Simulation summary

When TaN in P63/mmc is calculated with r2SCAN, the lowest zone-centre optic mode frequency (negative when imaginary) is 119.7 cm^-1.
We ran optB86b-vdW on Mn₃S₂Te in No. 156 (on the lattice of Cd3S2Te) and found that its largest local magnetic moment (spin contribution) is 4.419 μ_B.
When orthorhombic magnesium germanium nitride (+3% uniaxial strain along [010], other dimensions held) is calculated with PET-OMat-S (machine-learned potential), the E(ε) − E(0) is 8.152 meV per atom and the uniaxial stress σ (positive in tension) is 6.983 GPa.
When Ba₂NI in No. 166 is calculated with PBE, the cell volume per atom is 32.6 Å3/atom.
When α-gallium sesquioxide is calculated with HSE06@PBE, the computed band gap E_g is 4.04 eV. In the lab, it shows a band gap of 5.1 eV (α, corundum).
When Ga₃AlSb₄ in No. 156 is calculated with revPBE, the cell volume per atom is 30.7 Å3/atom.
When GaB₃As₂Sb₂ in No. 156 (at 12 GPa) is calculated with PBEsol, the cell volume per atom is 16.2 Å3/atom.
When GaSb (gallium(III) antimonide) (+3% uniaxial strain along [110], other dimensions held) is calculated with MACE-MPA-0 (machine-learned potential), the lowest zone-centre optic mode frequency (negative when imaginary) is 189.3 cm^-1.
When Ga₄PSb₃ in No. 38 is calculated with HSE06 (remark: doubtful: the step to a band edge, which was taken from another method's bands, may not hold here), the computed band gap E_g is 0.00 eV.
When Pb₄Se₃Te in No. 12 (+1.5% biaxial strain in the (100) plane, other dimensions held) is calculated with PBEsol, the E(ε) − E(0) is 4.414 meV per atom and the half-trace of the in-plane stress tensor (compression negative) is 1.578 GPa.
When CoMo in Pm-3m is calculated with revTPSS, the E_form is 0.24 eV/atom.
When an atomically thin sheet of WS₂ (tungsten(IV) sulfide) (+3% biaxial strain in its plane) is calculated with PW91, the computed E_g^dir is 1.463 eV.
When Hf₃Zr₅N₈ in No. 187 (P-6m2 order with 12% unlike pairs) is calculated with optB88-vdW (remark: doubtful: it includes the strain energy of another functional's geometry), the E_form is -1.96 eV/atom.
We ran PBEsol on Ge₆Si₅C in No. 156 (-2.4% biaxial strain in the (11-20) plane) and found that its mean density of states in a window of roughly ±0.4 eV centred on E_F is 0.099 states/eV per atom, its E(ε) − E(0) is 14.17 meV per atom and its half-trace of the in-plane stress tensor (compression negative) is -4.838 GPa.
When Y₂TiSiO₇ in No. 8 is calculated with MACE-MPA-0 (machine-learned potential), the lowest zone-centre optic mode frequency (negative when imaginary) is 107.8 cm^-1.
When HfSn₃O₈ in No. 121 (at 10 GPa) is calculated with LDA, the computed band gap E_g is 2.10 eV.
When HgSnCO in No. 160 is calculated with r²SCAN+D3(BJ) (remark: doubtful: it includes the strain energy of another functional's geometry), the E_form is 0.03 eV/atom.
When PbSiGe₂ in No. 115 (-2% uniaxial strain along [110]) is calculated with SevenNet-0 (machine-learned potential) (remark: doubtful: it relaxed to a cell whose proportions differ from the given one's by over 8%), the E(ε) − E(0) is 0.737 meV per atom and the uniaxial stress σ (positive in tension) is -0.428 GPa.
When MoZr₂C₂N in No. 156 is calculated with LDA (remark: doubtful: it includes the strain energy of another functional's geometry), the E_form is -0.95 eV/atom.
We ran PBE on RbLi₆BiO₆ in No. 166 and found that its ε_s is 9.7.
We ran r2SCAN on BaSrRu₂O₆ in No. 44 and found that its mean density of states in a window of roughly ±0.2 eV centred on E_F is 0.270 states/eV per atom, its spin polarization near the Fermi level is -77.88 % and its largest local magnetic moment (spin contribution) is 1.440 μ_B.
When In₂PO₅ in No. 2 (-1.5% biaxial strain in the (001) plane) is calculated with PBEsol, the electron band mass is 0.63 m_e.
We ran Tersoff (force field) on 4H-Ge in P63/mmc and found that its lowest zone-centre optic mode frequency (negative when imaginary) is 75.35 cm^-1.
We ran LDA on SrSnO₂ in No. 36 and found that its E_form is -2.30 eV/atom.